First-principles data

Within r²SCAN+rVV10, a Cl atom (bonded to Hf; one of 4 alike) of intact adsorbed HfCl4 on β-Si₃N₄(101̄0) termination carrying 4.5 NH₂ + 4.5 NH per nm² (coverage 0.76 per nm²) is found to have a bonded Cl–Hf distance of 2.36 Å and a Δz above the uppermost heavy atom of the adsorbate-free surface of 3.1 Å. A Cl atom (bonded to Hf, and to Hf of the surface; one of 2 alike) of intact adsorbed HfCl4 on fluorinated (001)-oriented m-HfO₂ slab with 7.6 bridge-bonded F atoms per nm² (coverage 0.95 per nm²) was studied in r²SCAN+rVV10 (remark: one of several forms of this termination; the surface is metastable, as it has a lower form), where its bonded Cl–Hf distance equals 2.51 Å, its adsorbate–substrate bond distance d(Cl–Hf) equals 2.62 Å and its Δz above the uppermost heavy atom of the adsorbate-free surface equals 1.4 Å. A Cl atom (in Cl2HHf; bonded to Hf; one of 2 alike) of the adsorbed product of the step O-HfCl3* + H2 → O-HfHCl2* + HCl (earlier: HfCl4 binds at O-H and loses Cl as HCl) on hydroxylated α-cristobalite SiO₂(101) (single silanols, 4.9 OH/nm²) (coverage 0.61 per nm²) was studied in r²SCAN+rVV10 (remark: the product may have lower forms), where its bonded Cl–Hf distance equals 2.32 Å and its Δz above the uppermost heavy atom of the adsorbate-free surface equals 3.0 Å. Within r²SCAN+rVV10, a Cl atom (bonded to Hf; one of 4 alike) of gaseous hafnium tetrachloride (HfCl4) (isolated molecule) is found to have a bonded Cl–Hf distance of 2.30 Å.